Calculated properties

We ran r2SCAN+U+rVV10 on MnIn2VI6 (space group P21/c) and found that its formation energy is -0.63 eV atom⁻¹.
We ran r2SCAN+rVV10 on ordered Cs0.75Rb0.25Br (space group Im-3m, cubic) and found that its formation energy is -2.03 eV atom⁻¹.